(11-20)-oriented BaCoF6 surface (R-3m), 10.9 Å film; r2SCAN; IP 8.70 eV
ErPd2In (Fm-3m), neutral In-on-Pd antisite, 32-atom cell; PBEsol (remark: doubtful: the run may have ended in a false, metastable or unconverged electronic or spin state); electronic DOS in a window of about ±0.4 eV centered on the Fermi energy 1.718 states/eV per atom; degree of spin polarisation around E_F -72.75 %
Pt3Ag2 (I4/mmm), (101) surface, 8.3 Å film; r2SCAN; mean nearest-neighbour distance 2.707 Å; film thickness measured between the outermost atomic centers 7.265 Å; shortest interatomic distance 2.615 Å
ordered Hf0.25Zr0.75Co (Pmmm), neutral Hf monovacancy, 32-atom cell, from the pure elements; PBEsol; E_form 1.46 eV
Zr2NbRh (P4/mmm), Ir dopant on a Rh site, 1 in 8; r2SCAN-L; electronic DOS in a window of about ±0.4 eV centered on the Fermi energy 1.003 states/eV per atom
Ba2GaSe (Cmcm); PET-OMAD-S (machine-learned potential); K_0 29 GPa
Zr2Nb2CN (P4mm), neutral Zr vacancy (next to 1 N), 24-atom cell; r2SCAN; average outward breathing displacement of the defect's nearest neighbours 0.014 Å; maximum change in position of a host atom 0.112 Å
RuO2 (P42/mnm); PBEsol; a 4.466 Å; unit cell dimension c 3.092 Å; vs expt.: a = 4.51, c = 3.11 Å (tetragonal)
cubic Cu3N, Si dopant on a N site, 11.1% Si; r2SCAN+D3(BJ); net spin magnetic moment per cell 1 μB; largest on-site spin moment 0.106 μB
double perovskite La2NiRuO6, Sb dopant on a Ni site, 1 in 4; PBEsol; substitutional energy 0.03 eV
Y3PdAl5 (P-62m); PBEsol; lowest ω_opt(Γ) (< 0 if imaginary) 119.0 cm-1
(11-20)-oriented Nb4W2Mo3 surface (P-3m1), 9.0 Å film; MACE-MPA-0 (machine-learned potential); surface energy σ 2.66 J/m^2